Computed values

ordered GeSe0.25S0.75 (P-1), I_Se defect, ordered alloy | r2SCAN+rVV10 (remark: this charge state isn't settled) | iodine Bader net charge at a total defect charge of -1: -0.37 e